PBE0-D3(BJ)//ωB97X-D3(BJ) predicts that the gas-phase dissociative electron attachment e⁻ + Sr(OH)2 → Sr(OH)⁻ + OH (remark: not checked against measurements) has a thermochemical threshold Eth(0 K) of 3.52 eV.
r²SCAN+rVV10 gives a periodic stack of TiO2 and SnO2 (001) layers sharing one rutile lattice (1 and 1 cation planes in turn, stress-free, space group Cmm2, the ideal rutile cell's axes a ≤ b) (remark: not checked against measurements; undoped rutile TiO2 comes out much too soft) an average polar displacement of Ti along a of 0.000 Å, a b component of the average Ti polar displacement of 0.000 Å and an average Ti polar off-centering along c of 0.113 Å.
a collision-limit estimate on ωB97M(2)//PBE0-D3(BJ) predicts that the gas-phase reaction GeMeF3 → GeMeF2 + F (remark: not checked against measurements) has a log10 of an upper bound on the high-pressure rate constant in s⁻¹ at 200 °C of -41.7, a log10 of an upper bound on the high-pressure rate constant in s⁻¹ at 300 °C of -31.3 and a log10 of an upper bound on the high-pressure rate constant in s⁻¹ at 400 °C of -24.0.
r2SCAN gives a Zn atom (bonded to 5 O at 1.92 to 2.44 Å) in amorphous InGaZnO4 (quenched structure 7, no defects) (remark: such values missed their lab check; a learned potential made the glass) a ⁶⁷Zn quadrupole coupling C_Q (eQV_zz/h) of -27.5 MHz and an asymmetry parameter η of the electric field gradient tensor of 0.83.
DD-PBE0 + transition-state theory with r²SCAN prefactors predicts that V_O in amorphous In-Ga-Zn-O (In:Ga:Zn = 2:1:3 at. ratio) (structure 1, 162 atoms per cell) (remark: a learned potential made the glass; not checked against measurements; corrected for the glass's own relaxation) has an activation energy for defect diffusion (charge +2, 100–400 °C) of 1.77 eV and a log10 of the diffusion pre-exponential factor D0 in cm²/s, charge state +2, 100 to 400 °C of -1.7.
rev-vdW-DF2 gives an adatom of Ge on free-standing monolayer GeSe (puckered) (remark: an unsure charge correction; its spin or shape changed in this method; such values missed their lab check) an ε(−/2−) − Ev of 1.45 eV, an Ec − ε(−/2−) of -0.26 eV and an ε(-1/-2) − E_vac of -3.26 eV.
a collision-limit estimate on ωB97M-V//PBE0-D3(BJ) gives the gas-phase reaction AlMe2(CF3) → AlMe2 + CF3 (remark: not checked against measurements) a log10 of an upper bound on the high-pressure rate constant in s⁻¹ at 200 °C of -21.6, a log10 of an upper bound on the high-pressure rate constant in s⁻¹ at 300 °C of -14.7 and a log10 of an upper bound on the high-pressure rate constant in s⁻¹ at 400 °C of -9.8.
r²SCAN+rVV10 predicts that isolated Na adatom on an unsupported 1T-SnS2 monolayer has a stable defect charge q (EF = midgap) of 1 e.
rev-vdW-DF2 predicts that substitutional Ta at a site 3.7 Å below the Cu(110) surface has a height of the tantalum atom over the uppermost atoms of the pristine surface of -3.68 Å, a shift of Ta from its lattice site of 0.06 Å, a closest tantalum–copper contact distance of 2.58 Å, a net Bader charge of Ta of 1.02 e and a maximum relaxation distance of any host atom of 0.15 Å.
transition-state theory with Eckart tunneling on ωB97M-V//ωB97X-D3(BJ) predicts that the protolytic elimination of CH4 from Ga(CH3)3 + HCOOH to form Ga(HCOO)(CH3)2 in the gas phase (remark: this method missed its lab check on rates; overstated, as the saddle lies below the reactants) has a log10 of the high-pressure-limit rate constant (cm³ molecule⁻¹ s⁻¹) at 100 °C of -11.8, a log10 of the high-pressure-limit rate constant (cm³ molecule⁻¹ s⁻¹) at 200 °C of -12.4, a log10 of the high-pressure-limit rate constant (cm³ molecule⁻¹ s⁻¹) at 300 °C of -12.7 and a log10 of the high-pressure-limit rate constant (cm³ molecule⁻¹ s⁻¹) at 400 °C of -12.9.
transition-state theory on rev-vdW-DF2//r²SCAN+rVV10 predicts that tetrakis(ethylmethylamido)hafnium adsorbed on a full inhibitor layer of butanethiol (bound by BuSH + OH* → C4H9S* + H2O; 3.3 per nm²), less one molecule per cell, on non-crystalline HfO2 with 6.7 surface OH groups per square nanometer (1.19 nm² supercell) (remark: not checked against measurements; one patch of a glass that a learned potential made; with estimated vibrations) has an Arrhenius parameter Ea of molecular desorption at 250 °C of 0.91 eV, a decadic logarithm of the molecular desorption rate constant in s⁻¹ at 150 °C of 9.6, a decadic logarithm of the molecular desorption rate constant in s⁻¹ at 250 °C of 11.7 and a decadic logarithm of the molecular desorption rate constant in s⁻¹ at 350 °C of 13.1.
harmonic transition-state theory on optB88-vdW//rev-vdW-DF2 gives the reaction HF* + O* → OH* + F* on Mo(321) (remark: the same calculation in rev-vdW-DF2 missed its lab check on barriers) a log10(kf/s⁻¹) at 200 °C, per site at unit coverages of 12.3, a log10(kf/s⁻¹) at 300 °C, per site at unit coverages of 12.2, a log10(kf/s⁻¹) at 400 °C, per site at unit coverages of 12.2 and a log10 of the reverse rate coefficient in s⁻¹ per surface site at 300 °C, for unit coverages of the reacting species of 0.8.
DD-PBE0 on HSE06 geometries gives a substitutional boron dopant paired with a substitutional nitrogen dopant in c-silicon (charge -1, spin 1/2, about C3v symmetry, nucleus: B with 3 Si at 2.01 Å, part of the defect and with the most spin) (remark: sensitive to the k-mesh) an a_iso(¹¹B) of 32.5 MHz, a b(¹¹B) (A∥ = a + 2b) of 17.9 MHz, a boron-11 quadrupole coupling constant (QCC) of 2.70 MHz and a N↑ − N↓ in the atom's Voronoi cell of 0.350 electrons.
rev-vdW-DF2//r²SCAN+rVV10 predicts that the reaction FC6H4NH2 → C6H5FN* + H* (by N-H scission) on pristine Ru(0001) (1.01 nm² supercell) (remark: r2SCAN+rVV10 missed its lab check on barriers) has a ΔE‡ (from the adsorbed state) of 0.96 eV and a ΔETS (vs. separated reactants) of -1.93 eV.
r2SCAN gives N on O's site in rutile SnO2 (P42/mnm) (neutral, 1 unpaired electron) a distance of the nitrogen atom from its nominal lattice position of 0.02 Å.
PBEsol predicts that D8m pentatungsten trisilicide (remark: not checked against measurements) has a ρ₀λ product along a (constant mean free path approximation) of 14.4 ×10⁻¹⁶ Ω m², a c-axis ρ₀λ figure of merit in the constant-mean-free-path approximation of 16.8 ×10⁻¹⁶ Ω m² and an orientation-averaged ρ₀λ figure of merit in the constant-mean-free-path approximation of 15.2 ×10⁻¹⁶ Ω m².
r²SCAN+rVV10 predicts that polar orthorhombic (space group No. 29) Hf0.5Zr0.5O2 co-substituted with Y (6.25% of cation sites) and Sc (6.25% of cation sites) plus compensating O-site vacancies (3.12% of O sites) (at zero stress, one Hf14Zr14Y2Sc2O62 SQS realization, spatially uniform switching, roles of polar and spacer layers exchanged) (remark: the polar phase is strongly distorted) has a transition-state volume per cation of 33.92 Å³ and a theoretical energy gap (at the transition state) of 4.11 eV.
HSE06-D3(BJ)//r²SCAN+rVV10 predicts that MoCl5 adsorbed on a full inhibitor layer of CF3C2H4SH (bound by CF3C2H4SH + NH2* → C3H4SF3* + NH3; 3.4 per nm²) on amorphous Si3N4 with 4.3 NH2 and 4.3 NH per nm² (1.16 nm² cell) (remark: not checked against measurements; one patch of a glass that a learned potential made; the slab has a lower form) has a molecular adsorption energy (negative if bound) of -0.59 eV.
r²SCAN+rVV10 gives the reaction Si-N + H2 → Si-H + H-N of one molecule with one Si-N bond in Si-rich a-SiN:H with 13 at.% H (Si52N56H16 model) (reactant state with the molecule at one representative scissile bond (1.75 Å), target Si centre bound to 4 N, leaving-group N bound to 3 Si at 125° and 127° to the scissile bond) (remark: the glass is a bond-switching model) a Bader atomic charge Q of the attacked silicon centre of 3.10 e, a partial charge (Bader) on the leaving N of -2.33 e, a partial charge (Bader) on the attacking H of the molecule of 0.00 e and a transferred-H Bader charge of -0.01 e.
r²SCAN ΔSCF on r²SCAN+rVV10 geometries gives a Si atom (in C3H10NSi; bonded to N and 3 C) of reacted SiMe3(NHSiMe3) (split into C3H10NSi (on Ta) and C3H9Si (on Ta)) on distorted, bare (100) slab of cubic TaN (coverage = 0.65/nm2) (remark: not checked against measurements; the thin slab distorts; the surface is metastable, as it has a lower form; the slab is probably too thin, so it may be 0.4 eV off; other products may be lower) a core-level Si 2p3/2 binding-energy shift (relative to Si bonded to N and 3 C in gaseous SiMe3(NHSiMe3), after adding the adsorbate-free surface's work function) of -1.45 eV, an initial-state part of the Si 2p3/2 shift (relative to Si bonded to N and 3 C in gaseous SiMe3(NHSiMe3), after adding the adsorbate-free surface's work function) of 0.25 eV and a final-state (screening) part of the Si 2p3/2 shift (relative to Si bonded to N and 3 C in gaseous SiMe3(NHSiMe3), after adding the adsorbate-free surface's work function) of -1.70 eV.
r²SCAN+rVV10 gives one N2 molecule in amorphous Si40O40N18C10H14 cell representing SiOCN with 11 at.% H (one cell's bottleneck, ring atoms: 7 Si + 2 N + 5 O, center to nearest atom of undisturbed glass: 1.76 Å, shortest contact: N–O 2.38 Å) (remark: not checked against measurements; the glass is a bond-switching model; for the intact gas, which may also react with the glass) a permeation energy barrier ΔE_perm (top of the easiest pathway through the glass, with the free gas as zero) of 2.09 eV, an Ea for diffusion (highest transition state on the easiest route through the glass vs. the most stable site) of 2.40 eV and a ZPVE contribution to the permeation energy barrier of 0.07 eV.
CCSD(T)//ωB97X-D3(BJ) gives the gas-phase DEA reaction SiF3I + e⁻ → SiF3 + I⁻ (remark: not checked against measurements) a thermochemical threshold Eth(0 K) of 0.42 eV.
DD-RSH-CAM gives Ag on Sc's site in ScAl7N8 (Cm) (an ordered alloy) (remark: a further charge may be stable) a lowest value of q among the stable charge states of -2 e.
transition-state theory on rev-vdW-DF2//r²SCAN+rVV10 predicts that the reaction O-H* + SiMe3(NMe2) → O-SiMe3* + HNMe2 (SiMe3(NMe2) = (dimethylamino)trimethylsilane) on model SiOCH: methylated a-SiO2, 2.8 Si-CH3 nm⁻², 1.4 OH nm⁻² (A = 1.45 nm², P = 10 Pa) (remark: not checked against measurements; one patch of a glass that a learned potential made; the slab may have a lower form) has an Arrhenius activation energy of the gaseous product's desorption step, 250 °C of 0.29 eV and a log10[k_des(product) (s⁻¹)] at 250 °C of 12.9.
r2SCAN gives rock-salt GaN co-doped with 25 at.% Zn and 12.5 at.% Nb (cation basis) (relaxed lattice parameters and positions (zero stress), one Ga30Zn12Nb6N48 SQS, no configurational averaging) (remark: not checked against measurements) a unit-cell edge length a of 4.294 Å.
RPBE + Boltzmann transport predicts that Rh3W (P6_3/mmc, hexagonal) (remark: the same calculation in r2SCAN missed its lab check) has a phonon-limited electrical resistivity along a at 373 K of 31.0 micro-ohm cm, a ρph along the c axis at 373 K of 25.9 micro-ohm cm and a phonon-limited electrical resistivity at 373 K, averaged over directions of 29.1 micro-ohm cm.
r²SCAN-D4//ωB97X-D3(BJ) gives the protolytic elimination of HF from AlF3 + HCOOH to form Al(HCOO)F2 in the gas phase (remark: the same calculation in ωB97M-V missed its lab check on activation energies; the saddle lies below the separated products) an enthalpic barrier at 298 K from infinitely separated reactants along the singlet reaction path of -53.5 kJ mol⁻¹.
harmonic transition-state theory on rev-vdW-DF2 gives CH3N(C)CH2CO(a) → CH3N(C)CH2(a) + CO(a) on the nickel (111) surface (remark: this method missed its lab check on barriers) a log10 of the forward rate constant in s⁻¹ at 200 °C of 6.9, a log10 of the forward rate constant in s⁻¹ at 300 °C of 8.2, a log10 of the forward rate constant in s⁻¹ at 400 °C of 9.0 and a log10 of the reverse rate coefficient in s⁻¹ per surface site at 300 °C, for unit coverages of the reacting species of 3.8.
RPBE on rescaled rev-vdW-DF2 geometries predicts that B_Co in CoSi(100) (Co/Si-terminated, site depth 0.9 Å) (B displaced from the lattice site after relaxation) (remark: the same calculation in rev-vdW-DF2 missed its lab check on pure metals; the clean slab may be magnetic) has a ΔE for host + BH3(g) → host with B replacing one Co + 3/2 H2(g) + Co(s, ferromagnetic) of 1.53 eV.
r2SCAN gives an O atom (bonded to 2 In and 2 Zn; 3.27 Å from the defect) at interstitial H (charge -1; as H on metal; nearest metals In at 1.9 Å, In at 2.0 Å, In at 2.2 Å, In at 3.2 Å and Zn at 3.3 Å) in In-Zn-O in the amorphous phase (In:Zn at. ratio 5:1) (remark: such values missed their lab check; a learned potential made the glass; usually not the lowest form at this charge) a C_Q (e²qQ/h) of ¹⁷O of -4.16 MHz and an asymmetry parameter η of the electric field gradient tensor of 0.62.
r2SCAN predicts that an H atom (neighbours Zn at 1.69 Å (which has 3 O), Zn at 1.96 Å (4 O); nearest O at 2.34 and 2.52 Å) with the most spin in its sphere at an O vacancy holding two H (charge +1; as two H on metals; the missing O was bonded to 2 In, 1 Ga and 1 Zn; nearest metals In at 2.1 Å, In at 2.1 Å, Ga at 2.3 Å, Zn at 2.8 Å and Ga at 3.3 Å) in amorphous indium gallium zinc oxide with an atomic ratio of In:Ga:Zn = 3:1:2 (remark: a learned potential made the glass; this form is never the stable one in HSE06) has an isotropic hyperfine coupling a_iso(¹H) of 824 MHz, a principal hyperfine parameter Aii of ¹H (smallest in magnitude) of 823 MHz, a principal value of A(¹H) with the second-largest magnitude of 824 MHz and a ¹H hyperfine coupling tensor principal component (largest in magnitude) of 826 MHz.
r2SCAN gives a Zn atom (bonded to 4 O at 1.94 to 2.06 Å) in In-Zn-O in the amorphous phase (In:Zn at. ratio 1:3) (quenched structure 2, no defects) (remark: such values missed their lab check; a learned potential made the glass) a ⁶⁷Zn quadrupole coupling C_Q (eQV_zz/h) of -17.0 MHz and an asymmetry parameter η of the electric field gradient tensor of 0.57.